1. amorphous In-Zn-O with In:Zn = 2:1, O atom (bonded to 4 In; 2.35 Å from the defect) at an O vacancy (charge 0; the missing O was bonded to 4 In; nearest metals In at 2.0 Å, In at 2.0 Å, In at 2.5 Å, In at 2.6 Å and In at 3.3 Å): r²SCAN (remark: not checked against measurements; a learned potential made the glass; it may ionize in a larger cell; includes a lasting rearrangement of the glass; with the core hole its sign may differ) initial-state O 1s binding energy relative to the average for oxygen in the defect-free film 0.58 eV, initial-state ΔBE(O 1s) vs. the same atom without the defect 0.60 eV
2. amorphous Ga-Zn oxide (Ga:Zn = 1:2), O atom (bonded to 1 Ga and 3 Zn; 3.79 Å from the defect) at an O vacancy holding one H (charge +1; as H on metal; the missing O was bonded to 1 Ga and 2 Zn; nearest metals Ga at 1.7 Å, Zn at 1.9 Å, Zn at 3.3 Å, Zn at 3.3 Å and Ga at 3.3 Å): r²SCAN (remark: not checked against measurements; a learned potential made the glass; without the cell's charged background, about 0.2 eV higher per unit of positive charge; with the core hole its sign may differ) initial-state O 1s binding energy relative to the average for oxygen in the defect-free film 0.03 eV, initial-state ΔBE(O 1s) vs. the same atom without the defect 0.18 eV
3. amorphous Ga-Zn-O with Ga:Zn = 1:1, O atom (bonded to 2 Ga and 2 Zn; 2.73 Å from the defect) at an O vacancy (charge +2; the missing O was bonded to 4 Zn; nearest metals Zn at 1.8 Å, Zn at 2.1 Å, Zn at 2.4 Å, Zn at 2.5 Å and Ga at 3.0 Å): r²SCAN (remark: not checked against measurements; a learned potential made the glass; without the cell's charged background, about 0.2 eV higher per unit of positive charge; with the core hole its sign may differ) initial-state O 1s binding energy relative to the average for oxygen in the defect-free film 0.69 eV, initial-state ΔBE(O 1s) vs. the same atom without the defect 0.22 eV
4. amorphous mixed oxide of indium, gallium and zinc in the atomic proportions 2:1:3, O atom (bonded to 1 In and 3 Zn; to 2 In and 2 Zn without the defect; 2.82 Å from the defect) at interstitial H (charge -1; as a hydroxyl; nearest metals Zn at 2.5 Å, Zn at 2.6 Å, In at 2.8 Å, Ga at 3.0 Å and In at 3.2 Å): r²SCAN (remark: not checked against measurements; a learned potential made the glass; it may ionize in a larger cell; metals trap two of the electrons, and in HSE06 such forms are almost never as stable as charge +1; includes a lasting rearrangement of the glass; without the cell's charged background, about 0.2 eV higher per unit of positive charge; with the core hole its sign may differ) initial-state O 1s binding energy relative to the average for oxygen in the defect-free film -0.15 eV, initial-state ΔBE(O 1s) vs. the same atom without the defect 0.27 eV